Calculated properties

When V_O defect in a stack of m-HfO2(010) sandwiched between TiN(001) electrodes, with added O at an areal density of 3.7 nm⁻² (N = 9.4×10¹³ cm⁻², m-HfO2 site coordinated to 3 Hf, 4.7 Å from the electrode's outermost plane at interface 2) is calculated with DFT-r2SCAN (remark: one site in one model; only metastable here; includes a wider rearrangement of the stack; not checked against measurements), the E^f at E_F of the metal electrode, vs. O2 molecules is 6.32 eV, the E_scav of this O onto an interior N site of the electrode, that N pushed towards or into the interface (negative = favourable) is 7.25 eV, the ΔE_scav for O from this site into a N vacancy already present in the electrode (< 0 favourable) is 1.98 eV and the E(O moved to nearer interface) − E(O at this site) is 3.97 eV.

We ran DFT-PBEsol on O substituting for N in a stack of amorphous Al2O3 sandwiched between TiN(001) electrodes (topmost electrode plane facing the oxide at interface 1, 1 Al + 5 Ti ligands, N_s = 8.6×10¹³ cm⁻²) (remark: one site in one model; includes a wider rearrangement of the stack; not checked against measurements) and found that its defect formation energy at the electrode Fermi level, referenced to O2 and N2 molecules is -1.72 eV.

We ran DFT-r2SCAN on La_Zr in TiN(111)/o-Hf0.5Zr0.5O2/TiN(111) (O excess of 5.6 nm⁻²) (2.9 Å from the electrode's outer plane at interface 2, at a site bonded to 6 O, 6.3×10¹³ per cm²) (remark: one site in one model; not checked against measurements) and found that its formation energy for an electron chemical potential equal to the electrode Fermi level, using double-hcp La and hcp Zr as elemental references is -0.42 eV.

When O_i in a supercell of amorphous HfO2 between Ti3AlC(001) electrode slabs (within the electrode, d = 4.0 Å from interface 1, 7.2×10¹³ cm^-2) is calculated with DFT-PBEsol (remark: one site in one model; not checked against measurements), the E^f at E_F of the metal electrode, vs. O2 molecules is -4.35 eV.